Cu3BaO4 (Cmmm, No. 65), -1.5% [100] uniaxial strain | r2SCAN (remark: doubtful: the cells may be in different spin or electronic states, so their differences needn't come from the stated change) | average transverse strain: 0.653 %
SiO2 (P6322), -1.6% uniaxial strain along [11-20] | HSE06 (remark: doubtful: the cell's symmetry or starting geometry may have kept it from a lower structure) | average transverse strain: -0.064 %
W2Mo2CrN5 (P3m1), -0.75% uniaxial strain along [0001] | r2SCAN | average transverse strain: 0.206 %
Ta2Ru4CoNi (P4/mmm), -2% uniaxial strain along [001] | r2SCAN | average transverse strain: 0.854 %
InGa3Al4N8 (P3m1), +0.75% uniaxial strain along [0001] | HSE06 | average transverse strain: -0.212 %
Cd2NaCsSb2 (P-3m1, No. 164), -1.5% [1-100] uniaxial strain | r2SCAN | average transverse strain: 0.538 %
AlZnV4C2 (P-6m2, No. 187), +2% [1-100] uniaxial strain | r2SCAN | average transverse strain: -0.427 %
MoTiNb2 (P4/mmm, No. 123), +1% [001] uniaxial strain | r2SCAN | average transverse strain: -0.295 %
Al2Fe5Cr (I4/mmm, No. 139), +1.2% [001] uniaxial strain | PBEsol | average transverse strain: -0.453 %
HgPtF6 (R-3, No. 148), -0.8% [0001] uniaxial strain | HSE06 | average transverse strain: 0.422 %
InPd6Te (P4/mmm), +1% uniaxial strain along [110] | r2SCAN | average transverse strain: -0.364 %
Rb2FeF5 (P4/mmm), +1.5% uniaxial strain along [001] | HSE06 | average transverse strain: -0.434 %
GeBi2Te4 (R-3m, No. 166), -3.6% [11-20] uniaxial strain | r²SCAN+rVV10 | average transverse strain: 1.128 %
Bi4SSeTe4 (R3m, No. 160), +1% [11-20] uniaxial strain | r²SCAN+rVV10 | average transverse strain: -0.335 %
BiAlPt2ZrHf (I-4, No. 82), -2% [001] uniaxial strain | r2SCAN | average transverse strain: 0.649 %
Si5Ge6C (P3m1, No. 156), +0.75% [0001] uniaxial strain | r2SCAN | average transverse strain: -0.125 %
zinc(II) oxide (P3m1, No. 156), -2.4% [11-20] uniaxial strain | r2SCAN | average transverse strain: 0.866 %
chalcopyrite zinc tin arsenide, +0.8% [110] uniaxial strain | HSE06 | average transverse strain: -0.187 %
1T-PdSe2 (P-3m1), +1% uniaxial strain along [1-100] | r2SCAN | average transverse strain: -0.418 %
PtPd2V3 (P4/mmm, No. 123), +1.6% [110] uniaxial strain | r2SCAN | average transverse strain: -0.590 %
HfN (P63/mmc), -0.75% uniaxial strain along [0001] | r2SCAN | average transverse strain: 0.130 %
Pt4Ru5 (I4/mmm, No. 139), +2% [110] uniaxial strain | r2SCAN | average transverse strain: -0.566 %
Al3Co3Nb2 (P4mm, No. 99), +1.5% [110] uniaxial strain | r2SCAN | average transverse strain: -0.366 %
RhYH6 (R-3m, No. 166), -1% [0001] uniaxial strain | HSE06 | average transverse strain: 0.211 %